According to GGA-PBEsol, zirconium vanadium telluride (ZrVTe₈) (P422) has a density of electronic states g(E) within roughly 0.4 eV on either side of the Fermi level of 0.369 states/eV per atom, a degree of spin polarisation around EF of 8.30 % and a largest local spin magnetic moment μ_spin of 0.603 μB. According to r²SCAN, a C_{P} center (next to 3 Ta and 3 W) in tantalum tungsten molybdenum phosphide (TaWMoP₃) (P3m1) (1/12 substitution) has a density of electronic states g(E) within roughly 0.4 eV on either side of the Fermi level of 0.373 states/eV per atom. According to DFT-LDA, intermetallic CaAg (P4/mmm) has a density of electronic states g(E) within roughly 0.4 eV on either side of the Fermi level of 0.687 states/eV per atom, a direction-averaged Drude plasma frequency of 6.294 eV, an ωp (basal plane) of 6.296 eV, a c-axis Drude plasma frequency of 6.289 eV, a (ρλ)_avg over directions of 9.428 10⁻¹⁶ Ω m² and an in-plane ρλ product of 9.435 10⁻¹⁶ Ω m². At the AM05+SOC level, ordered Sn₀.₅Si₀.₅ (R3m) shows a density of electronic states g(E) within roughly 0.4 eV on either side of the Fermi level of 0.193 states/eV per atom.